DFT results

r2SCAN meta-GGA run on Hf2Ge (I4/mcm), Ga substituting for Ge, 1 in 8 finished: substitution energy E_sub = 0.58 eV
r²SCAN+SOC run on Na2Li2CaBi2 (R-3m, No. 166), Si_Bi, 1-in-8 replacement finished: substitution energy E_sub = 1.94 eV
MS-B86bl run on Pt5InBi (P4/mmm), Sn substituting for Bi, 1 in 4 (remark: doubtful: it includes the strain energy of another functional's geometry) finished: substitution energy E_sub = -1.14 eV
r²SCAN+D3(BJ) run on 2H beta-gallium(II) selenide, Ru_Ga, 1-in-16 replacement finished: substitution energy E_sub = 2.72 eV
rVV10 run on AgNCO (P21/m), Sn substituting for N, 1 in 8 finished: substitution energy E_sub = 2.30 eV
DFT-LDA run on Ba2SrSn2Sb4 (C2/m, No. 12), Si_Sb (7-fold site), 1-in-16 replacement (remark: doubtful: it includes the strain energy of another functional's geometry) finished: substitution energy E_sub = 0.57 eV
PET-OMat-S (machine-learned potential) run on Hf3Ta2S5Se5 (P3m1, No. 156), As_S (site 1 of 5), 1-in-15 replacement (remark: doubtful: it includes the strain energy of another functional's geometry) finished: substitution energy E_sub = 1.31 eV
DFT-LDA run on β-Mn-type Mo3Al2C, Cu_Mo, 1-in-12 replacement (remark: doubtful: it includes the strain energy of another functional's geometry) finished: substitution energy E_sub = 0.87 eV
r2SCAN meta-GGA run on L12 titanium trialuminide (Pm-3m, No. 221), In_Ti, 1-in-8 replacement finished: substitution energy E_sub = 3.19 eV
MACE-MPA-0 (machine-learned potential) run on KHgC2N2I (Cmcm, No. 63), Al_Hg, 1-in-6 replacement (remark: doubtful: it relaxed to a cell whose proportions differ from the given one's by over 8%) finished: substitution energy E_sub = -1.49 eV
r2SCAN meta-GGA run on ZrCoSi (P4/nmm, No. 129), As_Si, 1-in-8 replacement finished: substitution energy E_sub = -0.26 eV
r2SCAN meta-GGA run on LaZrN2 (R-3m, No. 166), Mo_Zr, 1-in-7 replacement finished: substitution energy E_sub = 3.71 eV
MACE-MPA-0 (machine-learned potential) run on Mg3Hg2Se5 (I-4m2), Sb substituting for Se (next to 4 Hg), 1 in 25 finished: substitution energy E_sub = 0.96 eV
DFT (PBEsol) run on CuInSiTe4 (I-4), Pb substituting for In, 1 in 5 finished: substitution energy E_sub = 0.88 eV
PET-OMat-S (machine-learned potential) run on Sr4Zn3Si (Pmm2, No. 25), Al_Zn (site 1 of 3), 1-in-12 replacement finished: substitution energy E_sub = 0.17 eV
DFT-LDA run on CuCoGaO4 (Imma, No. 74), Mn_Co, 1-in-4 replacement (remark: not the ground state; doubtful: it includes the strain energy of another functional's geometry) finished: substitution energy E_sub = -1.59 eV
r2SCAN meta-GGA run on V7Pd (I4/mmm, No. 139), Ni_Pd, 1-in-4 replacement finished: substitution energy E_sub = 0.27 eV
r²SCAN+rVV10 run on NiB (Cmcm), Br substituting for B, 1 in 12 finished: substitution energy E_sub = 6.65 eV
HSE06 hybrid DFT run on AgCd2GaSe4 (Pm), Ge substituting for Ga, 1 in 4 (remark: doubtful: it includes the strain energy of another functional's geometry) finished: substitution energy E_sub = 1.45 eV
DFT (PBEsol) run on MgLa2Al (P4/mmm, No. 123), Zn_Al, 1-in-8 replacement finished: substitution energy E_sub = 0.10 eV
BLYP run on indium pyrosilicate (C2/m, No. 12), Y_In, 1-in-8 replacement (remark: doubtful: it includes the strain energy of another functional's geometry) finished: substitution energy E_sub = -6.38 eV
r2SCAN meta-GGA run on Cd3Zn3Se5Te (Cm, No. 8), In_Cd (site 2 of 3), 1-in-9 replacement finished: substitution energy E_sub = 1.19 eV
rev-vdW-DF2 run on Hf2ZrSnSe8 (P2/m, No. 10), As_Se (site 3 of 4), 1-in-16 replacement finished: substitution energy E_sub = 1.46 eV
DFT (PBEsol) run on orthorhombic magnesium germanium nitride (Pna2_1, No. 33), Si_N (site 2 of 2), 1-in-16 replacement finished: substitution energy E_sub = 4.89 eV
r²SCAN+rVV10 run on TiAl2 (Cmmm, No. 65), Ag_Al (site 1 of 3), 1-in-24 replacement (remark: doubtful: it includes the strain energy of another functional's geometry) finished: substitution energy E_sub = 0.70 eV
SevenNet-l3i5 (machine-learned potential) run on Au3Cu (Pmmn, No. 59), Hg_Au (site 2 of 2), 1-in-24 replacement finished: substitution energy E_sub = 0.30 eV
SevenNet-0 (machine-learned potential) run on GdAgCu4 (F-43m), Au substituting for Cu, 1 in 16 finished: substitution energy E_sub = -0.53 eV
DFT-LDA run on InGaPSb (Cm), Pb substituting for In (next to 1 P and 3 Sb), 1 in 9 (remark: doubtful: it includes the strain energy of another functional's geometry) finished: substitution energy E_sub = 1.21 eV
DFT-LDA run on NbRu2Al (Fm-3m), Pd substituting for Al, 1 in 8 (remark: doubtful: it includes the strain energy of another functional's geometry) finished: substitution energy E_sub = 2.69 eV
DFT (PBEsol) run on Ga6N3P2As (C222, No. 21), S_P, 1-in-4 replacement finished: substitution energy E_sub = 0.07 eV
MACE-MPA-0 (machine-learned potential) run on La3TiAlS7 (P6_3, No. 173), Cl_S (site 3 of 3), 1-in-14 replacement (remark: doubtful: it relaxed to a cell whose proportions differ from the given one's by over 8%) finished: substitution energy E_sub = -0.04 eV
r²SCAN+rVV10 run on La3AlO (Cmcm), Y substituting for La (15-fold site), 1 in 18 finished: substitution energy E_sub = -0.29 eV